Calculated properties

hexagonal LiTlSeO₄ [#173] / r²SCAN / electrons per atom (filled shells, Tl 6s): 1.9 / band centre from the valence band top (filled shells, Tl 6s): -2.09 eV / electrons per atom (filled shells, Tl 6p): 0.5 / band centre from the valence band top (filled shells, Tl 6p): -2.51 eV / electrons per atom (filled shells, Se 4p): 1.4 / band centre from the valence band top (filled shells, Se 4p): -5.45 eV
Ag5SeO6 [C2/m] / r²SCAN / reflectance (450 nm): 17 % / reflectance (550 nm): 18 % / reflectance (633 nm): 18 % / reflectance (650 nm): 17 %
rhombohedral ScAm₃O₆ [#148] / r²SCAN / sizes of spin moments (with spin-orbit coupling, Am): 5.20 μB / net spin moment (with spin-orbit coupling): 17.49 μB per formula unit
monoclinic Mg₈RhPd₂ [#12] / r²SCAN / electrons per atom (filled shells, Rh 4d): 9.0 / band centre from the Fermi level (filled shells, Rh 4d): -2.06 eV / electrons per atom (filled shells, Pd 4d): 9.7 / band centre from the Fermi level (filled shells, Pd 4d): -3.28 eV
TaNbP [Pnma] / r²SCAN / colour CIELAB (L*): 79 / colour CIELAB (a*): 0.00 / colour CIELAB (b*): 3 / colour CIELAB (C*): 3
orthorhombic NiPt₂ [#71] / r²SCAN / nearest neighbours (Pt–Pt): 2.65 Å / nearest neighbours (Ni–Pt): 2.66 Å
PtInGa [Pnma] / r²SCAN / nearest neighbours (Pt–Ga): 2.56 Å / nearest neighbours (Pt–In): 2.68 Å
BaYScO4 [Pnma] / r²SCAN / mean Bader charge (Ba): 1.54 e / mean Bader charge (Y): 2.19 e / mean Bader charge (Sc): 2.03 e / mean Bader charge (O): -1.44 e
monoclinic Ta₄Nb₂C₅ [#12] / r²SCAN / mean Bader basin volume (Ta): 12.7 Å³ / mean Bader basin volume (Nb): 12.3 Å³ / mean Bader basin volume (C): 11.5 Å³
rhombohedral Co₄AlGe₃ [#146] / r²SCAN / mean Bader basin volume (Co): 12.6 Å³ / mean Bader basin volume (Al): 5.5 Å³ / mean Bader basin volume (Ge): 13.8 Å³
monoclinic CoPO₄·H₂O [#15] / r²SCAN+U / distance to the next valence band of its spin: 0.01 eV
GdGa [Cmcm] / r²SCAN / permittivity at 633 nm (ε1): 2.0 / permittivity at 633 nm (ε2): 13